DFT results

Task: estimate the PET-OMat-S+D3(BJ) (machine-learned potential) result for Ca$_{2}$BiI (P3m1, trigonal).
Answer: volume per atom 39.0 Å^3/atom